DFT (LDA) predicts that PtCr (space group Pmma) ((001) in-plane biaxial strain of -3%) has a net spin moment of 0.00 Bohr magnetons per atom.

DFT (LDA) gives FeBr3 (space group R-3) (under 1 GPa) a net spin moment of 0.00 Bohr magnetons per atom.

PBE0 predicts that V3PO7 (space group R3m) (UUD spin structure) has a net spin moment of 0.18 Bohr magnetons per atom.

r2SCAN+rVV10 gives MoTaCr2C4 (space group P2/m) a net spin moment of 0.49 Bohr magnetons per atom.